crystal  system  theory  remark  result
interstitial oxygen in an m-HfO<sub>2</sub>(010) stack contacted on both sides by TiN(001) electrodes, with an O excess of 3.7 nm⁻²  host: monoclinic HfO<sub>2</sub>, distance from electrode surface plane: 6.7 Å at interface 1, defects per unit area: 9.4×10¹³ cm⁻²  LAK  one site in one model  charge state at the electrode's Fermi level -2 e; number of Bader electrons that the electrode gains from the defect -0.87; Bader charge of the O atom -1.38 e
N substituting for O in a Mo(110)/monoclinic HfO<sub>2</sub>(010)/Mo(110) stack  site in the monoclinic-phase HfO<sub>2</sub> film with 3 Hf bonds, 7.1 Å from the electrode's outermost plane at interface 1, 9.4×10¹³ cm⁻²  r²SCAN  one site in one model  charge state at the electrode's Fermi level -1 e; number of Bader electrons that the electrode gains from the defect -0.24; Bader charge of the N atom -1.66 e; length of the N atom's shortest bond, to Hf 1.960 Å